Computed values

rhombohedral SnSb₂S₂Te₂ (space group R3m, #160), atomically thin sheet, 2 layers / HSE06 (remark: doubtful: the step to a band edge, which was taken from another method's bands, may not hold here) / IP: 5.38 eV
tetragonal Hf₅CP₄ (space group I4/m, #87) / LDA / density of states within about 0.4 eV of the Fermi energy: 0.353 states/eV per atom
Pd2AgSn2 (space group P3m1), (11-20) surface, 8.9 Å film / PBEsol / E_vac − E_F: 4.61 eV
cubic KNaTe (space group F-43m, #216) / SCAN / theoretical VBM–CBM gap: 2.51 eV
orthorhombic Ag₅Cl₃IBr (space group Imm2, #44) / PET-OMAD-S (machine-learned potential) / enthalpy of formation: -0.37 eV per atom
tetragonal NbRu₂Al(110) slab (space group P4/mmm, #123), 8.7 Å film / PBEsol / E_vac − E_F: 4.42 eV
monoclinic ZrTiN₂O (space group Cc, #9) / HSE06+D3(BJ)-ATM / theoretical maximum gap around the Fermi energy: 2.756 eV / theoretical highest occupied to lowest unoccupied eigenvalue gap: 2.756 eV
orthorhombic tantala(010) slab (space group Cmmm, #65), 19.7 Å film / PBE / IP: 5.61 eV